{"formula": "(31-42) TB in hcp-Hf", "xc": "LAK + Landauer transport", "remark": "the same calculation in r2SCAN missed its lab check; may depend on the cell's size", "specific resistance (resistance × area) [fΩ m²]": 3.32, "mean electron reflection probability [%]": 62.8, "area-normalized Landauer conductance [×10¹⁵ S/m²]": 0.1891}
{"formula": "(11-21) twin boundary in WC-type WC", "xc": "LAK + Landauer transport", "remark": "the same calculation in r2SCAN missed its lab check on pure metals' clean boundaries", "specific resistance (resistance × area) [fΩ m²]": 5.41, "mean electron reflection probability [%]": 53.0, "area-normalized Landauer conductance [×10¹⁵ S/m²]": 0.09793}
{"formula": "the Σ59 (553)[1-10] symmetric tilt grain boundary in fcc Cu", "xc": "LAK + Landauer transport", "remark": "the same calculation in r2SCAN missed its lab check", "specific resistance (resistance × area) [fΩ m²]": 0.215, "mean electron reflection probability [%]": 19.6, "area-normalized Landauer conductance [×10¹⁵ S/m²]": 0.9080}
{"formula": "bcc W(110)/N/bcc W(110) junction with 3.5 N atoms per nm²", "case": "lower layer first, close-packed rows parallel", "xc": "PBEsol + SOC + Landauer transport", "remark": "the same calculation in r2SCAN missed its lab check on sharp joins of pure metals; an idealized interface", "specific resistance (resistance × area) [fΩ m²]": 0.797, "mean electron reflection probability [%]": 37.3, "area-normalized Landauer conductance [×10¹⁵ S/m²]": 0.4678}
{"formula": "C11b MoSi2(110) / CsCl-type IrAl(110) junction", "case": "stack given from the bottom upwards, 8:11 matched surface cells, coherency strain up to 2%, azimuthal misorientation 13° between successive crystals' close-packed rows", "xc": "PBEsol + SOC + Landauer transport", "remark": "the same calculation in r2SCAN missed its lab check on sharp joins of pure metals; an idealized interface; sensitive to the cell, as the crystal has few channels", "specific resistance (resistance × area) [fΩ m²]": 21.6, "average reflected fraction of electrons incident from the lower MoSi2 crystal [%]": 68.6, "averaged electron reflection probability from the overlying IrAl side [%]": 88.5, "area-normalized Landauer conductance [×10¹⁵ S/m²]": 0.03637}
{"formula": "Σ67 (337)[1-10] symmetric tilt grain boundary in rock-salt TaC", "xc": "PBEsol + SOC + Landauer transport", "remark": "the same calculation in r2SCAN missed its lab check on pure metals' clean boundaries", "specific resistance (resistance × area) [fΩ m²]": 1.77, "mean electron reflection probability [%]": 65.8, "area-normalized Landauer conductance [×10¹⁵ S/m²]": 0.3713}
{"formula": "Σ9 (111)/(-1-15)[1-10] asymmetric tilt grain boundary in CsCl-type IrAl", "xc": "PBEsol + Landauer transport", "remark": "the same calculation in r2SCAN missed its lab check on pure metals' clean boundaries; may not be converged", "specific resistance (resistance × area) [fΩ m²]": 12.1, "average electron reflection coefficient, incident from the (111) grain [%]": 79.8, "average electron reflection coefficient, incident from the (-1-15) grain [%]": 80.2, "area-normalized Landauer conductance [×10¹⁵ S/m²]": 0.06600}
{"formula": "asymmetrical tilt grain boundary Σ3 (771)/(113), rotation axis [1-10], in fcc Au", "xc": "r2SCAN + Landauer transport", "remark": "this method missed its lab check", "specific resistance (resistance × area) [fΩ m²]": 0.126, "average electron reflection coefficient, incident from the (771) grain [%]": 11.2, "average electron reflection coefficient, incident from the (113) grain [%]": 8.90, "area-normalized Landauer conductance [×10¹⁵ S/m²]": 0.7992}
{"formula": "Σ3 (771)/(113)[1-10] asymmetric tilt grain boundary in rock-salt TiN", "xc": "PBEsol + Landauer transport", "remark": "the same calculation in r2SCAN missed its lab check on pure metals' clean boundaries", "specific resistance (resistance × area) [fΩ m²]": 1.21, "average electron reflection coefficient, incident from the (771) grain [%]": 60.5, "average electron reflection coefficient, incident from the (113) grain [%]": 59.7, "area-normalized Landauer conductance [×10¹⁵ S/m²]": 0.4979}
{"formula": "Σ7 (321)[-111] symmetric tilt grain boundary in rock-salt ZrN", "xc": "PBEsol + Landauer transport", "remark": "the same calculation in r2SCAN missed its lab check on pure metals' clean boundaries", "specific resistance (resistance × area) [fΩ m²]": 1.14, "mean electron reflection probability [%]": 56.4, "area-normalized Landauer conductance [×10¹⁵ S/m²]": 0.4963}
{"formula": "W-terminated WC-type WC(0001) / bcc W(110) junction", "case": "stacking listed from the bottom, 14:15 coincidence supercell, up to 1.4% strain, close-packed rows aligned", "xc": "PBEsol + Landauer transport", "remark": "the same calculation in r2SCAN missed its lab check on sharp joins of pure metals; an idealized interface", "specific resistance (resistance × area) [fΩ m²]": 5.24, "average reflected fraction of electrons incident from the lower WC crystal [%]": 46.1, "R̄ (incident from top W) [%]": 86.0, "area-normalized Landauer conductance [×10¹⁵ S/m²]": 0.1259}
{"formula": "(105)[010] symmetric tilt grain boundary in C11b WSi2", "xc": "PBEsol + SOC + Landauer transport", "remark": "the same calculation in r2SCAN missed its lab check on pure metals' clean boundaries; sensitive to the cell, as the crystal has few channels", "specific resistance (resistance × area) [fΩ m²]": 6.65, "mean electron reflection probability [%]": 52.2, "area-normalized Landauer conductance [×10¹⁵ S/m²]": 0.07852}
{"formula": "(332)[1-10] symmetric tilt grain boundary in C11b MoSi2", "xc": "LAK + Landauer transport", "remark": "the same calculation in r2SCAN missed its lab check on pure metals' clean boundaries; sensitive to the cell, as the crystal has few channels", "specific resistance (resistance × area) [fΩ m²]": 19.7, "mean electron reflection probability [%]": 67.9, "area-normalized Landauer conductance [×10¹⁵ S/m²]": 0.03453}
{"formula": "C11b MoSi2(110) / 4 atomic planes of bcc Mo(110) / C11b MoSi2(110) junction", "case": "bottom/middle/top, surface cell ratio 4:10:4, ε_max = 0.9%, in-plane rotation of close-packed rows between adjacent crystals 4° (lower interface), 4° (upper interface)", "xc": "PBEsol + Landauer transport", "remark": "the same calculation in r2SCAN missed its lab check on sharp joins of pure metals; an idealized interface; sensitive to the cell, as the crystal has few channels", "specific resistance (resistance × area) [fΩ m²]": 18.7, "mean electron reflection probability [%]": 69.2, "area-normalized Landauer conductance [×10¹⁵ S/m²]": 0.03703}
{"formula": "antiphase boundary on (0 0 1) with displacement vector 1/2[1 0 0] in fluorite PtAl2", "xc": "PBEsol + Landauer transport", "remark": "the same calculation in r2SCAN missed its lab check on pure metals' clean boundaries", "specific resistance (resistance × area) [fΩ m²]": 0.464, "mean electron reflection probability [%]": 30.1, "area-normalized Landauer conductance [×10¹⁵ S/m²]": 0.6484}
{"formula": "asymmetrical tilt grain boundary Σ3 (771)/(113), rotation axis [1-10], in fcc Ag", "xc": "r2SCAN + Landauer transport", "remark": "this method missed its lab check", "specific resistance (resistance × area) [fΩ m²]": 0.0885, "average electron reflection coefficient, incident from the (771) grain [%]": 9.03, "average electron reflection coefficient, incident from the (113) grain [%]": 5.55, "area-normalized Landauer conductance [×10¹⁵ S/m²]": 0.8239}
{"formula": "Ru(0001)/a-W2B/Ru(0001) sandwich with a roughly 10 Å melt-quenched W2B layer between hcp Ru electrodes", "case": "3 small samples computed, value for the lowest in energy, bottom layer written first and top layer last, close-packed atomic rows parallel", "xc": "r2SCAN + Landauer transport", "remark": "this method missed its lab check on sharp joins of pure metals; a learned potential made the glass; the film has reacted with the leads", "specific resistance (resistance × area) [fΩ m²]": 2.32, "mean electron reflection probability [%]": 79.7, "area-normalized Landauer conductance [×10¹⁵ S/m²]": 0.3440}
{"formula": "W(110)/TaN/W(110) heterostructure with bcc W and a melt-and-quench TaN layer of about 5 Å", "case": "mean value from 3 small supercells, layers from the bottom up, close-packed rows in parallel", "xc": "r2SCAN + Landauer transport", "remark": "this method missed its lab check on sharp joins of pure metals; a learned potential made the glass; the film has reacted with the leads", "specific resistance (resistance × area) [fΩ m²]": 3.30}
{"formula": "asymmetric 52.2° grain boundary (5 -11 3)/(-5 -9 7) (Σ31) in fcc Ir", "xc": "PBEsol + SOC + Landauer transport", "remark": "the same calculation in r2SCAN missed its lab check", "specific resistance (resistance × area) [fΩ m²]": 0.606, "average electron reflection coefficient, incident from the (5 -11 3) grain [%]": 54.5, "average electron reflection coefficient, incident from the (-5 -9 7) grain [%]": 52.6, "area-normalized Landauer conductance [×10¹⁵ S/m²]": 0.8830}
{"formula": "Σ5 (310) twin boundary in B20 CoSi", "xc": "r2SCAN + Landauer transport", "remark": "this method missed its lab check on pure metals' clean boundaries; sensitive to the cell, as the crystal has few channels; may not be converged", "specific resistance (resistance × area) [fΩ m²]": 34.2, "mean electron reflection probability [%]": 69.2, "area-normalized Landauer conductance [×10¹⁵ S/m²]": 0.02025}
{"formula": "MnP-structured PtSi(010) on both sides of 7.5 O atoms per square nanometre", "case": "lower layer first, close-packed rows parallel", "xc": "PBEsol + SOC + Landauer transport", "remark": "the same calculation in r2SCAN missed its lab check on sharp joins of pure metals; an idealized interface; a lower structure may exist", "specific resistance (resistance × area) [fΩ m²]": 4.19, "mean electron reflection probability [%]": 62.8, "area-normalized Landauer conductance [×10¹⁵ S/m²]": 0.1500}
{"formula": "Σ17 (223)[1-10] symmetric tilt grain boundary in fluorite NiSi2", "xc": "PBEsol + Landauer transport", "remark": "the same calculation in r2SCAN missed its lab check on pure metals' clean boundaries; a lower structure may exist; may depend on the cell's size", "specific resistance (resistance × area) [fΩ m²]": 3.09, "mean electron reflection probability [%]": 65.2, "area-normalized Landauer conductance [×10¹⁵ S/m²]": 0.2113}
{"formula": "(33-62) twin GB in TaN (WC prototype)", "xc": "PBEsol + Landauer transport", "remark": "the same calculation in r2SCAN missed its lab check on pure metals' clean boundaries; sensitive to the cell, as the crystal has few channels", "specific resistance (resistance × area) [fΩ m²]": 42.0, "mean electron reflection probability [%]": 65.0, "area-normalized Landauer conductance [×10¹⁵ S/m²]": 0.01550}
{"formula": "Σ21 (541)[-111] symmetric tilt grain boundary in fcc Al", "xc": "r2SCAN + Landauer transport", "remark": "this method missed its lab check", "specific resistance (resistance × area) [fΩ m²]": 0.364, "mean electron reflection probability [%]": 33.4, "area-normalized Landauer conductance [×10¹⁵ S/m²]": 0.9170}